Simulation summary

## BiCaMnO₅ (space group P2₁/c)
HSE06 hybrid DFT results
theoretical Eg^dir: 2.74 eV
theoretical band gap including spin-orbit coupling: 2.65 eV

## LaMg₂Sb₂ (space group I4/mmm)
r²SCAN+rVV10 results
5d-projected local density of states at the Fermi level per eV per lanthanum atom: 1.01
4f-projected local density of states at the Fermi level per eV per lanthanum atom: 0.072
5s-projected local density of states at the Fermi level per eV per antimony atom: 0.011
5p-projected local density of states at the Fermi level per eV per antimony atom: 0.078

## TiV2Pd (space group Ama2)
r2SCAN meta-GGA results
modulus of rigidity (G): 75.4 GPa
Young modulus: 193 GPa
lateral contraction ratio ν: 0.28
ρ_calc: 7.26 g/cc
bulk modulus (K): 147 GPa
AU: 0.21

## La₃O₈Pu (space group Cmcm)
r2SCAN meta-GGA results
E_hull: 0.0 meV/atom
E_coh per atom: 6.46 eV atom⁻¹
ρ_calc: 7.36 g/cc
SOC-corrected formation energy: -3.370 eV atom⁻¹

## yellow HgI₂ (space group Cmc2₁)
r²SCAN+rVV10 shifted to the HSE06 gap results
RI at 589 nm (along a): 2.16
refractive index along the b axis at 589 nm: 2.57
RI at 589 nm (along c): 2.61
measured: HgI2 (P42/nmc): refractive index = 2.455 (single crystal, at 589 nm, along c, 298 K); HgI2 (red tetragonal, P42/nmc): refractive index = 2.748 (at 589 nm, in the basal plane)

## Ca₂CsP₂Rb (space group P4mm)
r²SCAN+rVV10 results
ΔE(VB1–VB2): 0.12 eV

## Au₆GaMg₂ (space group P4₂/mnm)
r2SCAN meta-GGA results
lightness (L*): 90
a*: 0.00
color parameter b*: 6
metric chroma C*ab: 6

## LiZrP (space group I4/mmm)
r2SCAN meta-GGA results
imaginary part of the interband dielectric function at 0.5 eV: 11
imaginary part of the interband dielectric function at 0.75 eV: 16
imaginary part of the interband dielectric function at 1 eV: 23
imaginary part of the interband dielectric function at 1.25 eV: 28
imaginary part of the interband dielectric function at 1.5 eV: 23
imaginary part of the interband dielectric function at 2 eV: 13

## TaMnP (space group Pnma)
r2SCAN meta-GGA results
second-order elastic constant C44: 150 GPa
second-order elastic constant C55: 118 GPa
second-order elastic constant C66: 174 GPa

## O₈P₂VZr (space group C2/m)
r²SCAN+U results
formation energy: -2.82 eV atom⁻¹

## Al₇La₂Rh (space group P-4m2)
r2SCAN meta-GGA results
spectral extent of optical hyperbolicity: 0.00 eV
average imaginary part of the interband relative permittivity (800–2500 nm): 43

## Li2TiV3O8 (space group R-3m)
r²SCAN+U results
imaginary part of the interband dielectric function at 0.5 eV: 6.6
imaginary part of the interband dielectric function at 0.75 eV: 5.1
imaginary part of the interband dielectric function at 1 eV: 1.5
imaginary part of the interband dielectric function at 1.25 eV: 4.1
imaginary part of the interband dielectric function at 1.5 eV: 3.1
imaginary part of the interband dielectric function at 2 eV: 0.44

## GaInO₆Te (space group P-31c)
r2SCAN meta-GGA results
compression modulus: 175 GPa

## GaHfIrNi (space group I-4m2)
r2SCAN meta-GGA results
450 nm reflectance: 49 %
550 nm reflectance: 60 %
633 nm reflectance: 57 %
650 nm reflectance: 56 %

## La₂PPd₂Sn (space group P-6m2)
r2SCAN meta-GGA results
spectral extent of optical hyperbolicity: 0.19 eV
average imaginary part of the interband relative permittivity (800–2500 nm): 22

## FeCoAs (space group F-43m)
r2SCAN meta-GGA results
total magnetic moment per atom: 1.33 μ_B/atom

## K₃NpPb₂S₆ (space group C2/m)
r²SCAN+rVV10 results
theoretical VBM–CBM gap: 0.80 eV

## Cl₆NaRb₂Tl (space group P2₁/c)
r²SCAN+rVV10 results
avg. Bader vol. (Rb): 28.4 Å3
avg. Bader vol. (Na): 8.8 Å3
avg. Bader vol. (Tl): 17.3 Å3
avg. Bader vol. (Cl): 33.4 Å3

## Cr2Pt9Ga (space group P4/mmm)
r2SCAN meta-GGA results
3d orbital population per Cr atom (occupied states): 4.9
DOS-weighted average of E − EF over occupied Cr 3d states: -2.12 eV
5d orbital population per Pt atom (occupied states): 8.9
DOS-weighted average of E − EF over occupied Pt 5d states: -3.63 eV
4s orbital population per Ga atom (occupied states): 1.3
DOS-weighted average of E − EF over occupied Ga 4s states: -7.07 eV

## kojonenite (Pd₇SnTe₂)
r2SCAN meta-GGA results
spectral extent of optical hyperbolicity: 0.00 eV
average imaginary part of the interband relative permittivity (800–2500 nm): 42

## NpRb₂S₄ (space group I4/mmm)
r²SCAN+rVV10 results
compression modulus: 34 GPa

## KCu2Cl4 (space group Fddd)
r²SCAN+U+rVV10 results
absolute value of eQV_zz/h at the copper nucleus: 2.52 MHz
highest zero-field quadrupole resonance frequency of the Cu nuclei: 1.30 MHz
principal EFG component Vzz at the Cl site: -8.58 ×10²¹ V/m²
chlorine electric field gradient (EFG) asymmetry parameter: 0.34
absolute value of eQV_zz/h at the chlorine nucleus: 17.0 MHz
highest zero-field quadrupole resonance frequency of the Cl nuclei: 8.65 MHz

## Pd₇Sn₂Zr (space group I4/mmm)
r2SCAN meta-GGA results
average imaginary part of the interband relative permittivity (800–2500 nm): 24

## InLa₂Pd₂ (space group Cmmm)
r2SCAN meta-GGA results
principal EFG component Vzz at the La site: -1.10 ×10²¹ V/m²
lanthanum electric field gradient (EFG) asymmetry parameter: 0.41
absolute value of eQV_zz/h at the lanthanum nucleus: 5.47 MHz
highest zero-field quadrupole resonance frequency of the La nuclei: 1.15 MHz
principal EFG component Vzz at the Pd site: -15.6 ×10²¹ V/m²
palladium electric field gradient (EFG) asymmetry parameter: 0.93

## Br₄CeCl₂Cs₂ (space group C2/m)
r²SCAN+rVV10 results
ΔE(VB1–VB2): 0.09 eV

## CaIr₅Ti₄ (space group P4/mmm)
r2SCAN meta-GGA results
formation energy: -0.85 eV atom⁻¹

## Y2Ag5 (space group Ibam)
r2SCAN meta-GGA results
volume per atom: 21.1 Å^3/atom

## C₁₆H₂₈N₂NiO₁₀S₄ (space group P-1)
r²SCAN+rVV10 shifted to the HSE06 gap results
theoretical E_onset − Eg: 0.06 eV
lowest photon energy with direct absorption coefficient α_dir ≥ 10 μm⁻¹: 2.50 eV
absorption coefficient at 589 nm from direct transitions: 0.00 per μm
ideal solar cell efficiency for a 0.5 μm thick absorber with direct absorption only: 14.1 %

## AgSe₄SnTe (space group Imma)
r²SCAN+rVV10 results
DOS-weighted average of E − EF over occupied Te 5s states: -12.00 eV
5p orbital population per Te atom (occupied states): 3.3
4p orbital population per Se atom (occupied states): 4.5
DOS-weighted average of E − EF over occupied Se 4p states: -3.42 eV

## CrMn2GeN (space group I4/mcm)
r2SCAN meta-GGA results
second-order elastic constant C11: 175 GPa
second-order elastic constant C12: 46.9 GPa
second-order elastic constant C13: 63.2 GPa
second-order elastic constant C33: 206 GPa
second-order elastic constant C44: 45.4 GPa
second-order elastic constant C66: 76.4 GPa

## GaNi₂Zn (space group Fm-3m)
r2SCAN meta-GGA results
average partial charge on nickel by Bader partitioning: -0.29 e
average partial charge on zinc by Bader partitioning: 0.28 e
average partial charge on gallium by Bader partitioning: 0.30 e

## Au₂SnTe₂ (space group R-3m)
r²SCAN+rVV10 results
volume per atom: 26.8 Å^3/atom